| Crystal | Symmetry | System | Functional | Magnetic moment [μB/atom] |
|---|---|---|---|---|
| Fe6PtPd5 | P4/mmm | - | GGA-PBE | 1.63 |
| GaFe3O6 | R3, No. 146 | +0.5% biaxial strain in the (0001) plane | GGA-PBEsol | 0.50 |
| Co5Ni4Mn | P3m1, No. 156 | +1.5% uniaxial strain along [1-100] | GGA-PBEsol | 0.92 |
| Hf2Cr3CN4 | R-3m | - | GGA-PBEsol | 0.71 |